Simulation summary

Within r2SCAN, BaIn2 intermetallic [Imma] is found to have a shear modulus of 25 GPa and a Young's modulus of 60 GPa.

Within r2SCAN+rVV10, the titanium nickel antimonide Ti3Ni3Sb4 [I-43d] is found to have a shear modulus of 47 GPa and a Young's modulus of 126 GPa.

Zr5Bi3 intermetallic [C2/c] was studied in PBE, where its shear modulus equals 23 GPa and its Young's modulus equals 64 GPa.

Th2Ru6BC [Fm-3m] (spin polarization neglected) was studied in r2SCAN, where its shear modulus equals 116 GPa and its Young's modulus equals 297 GPa.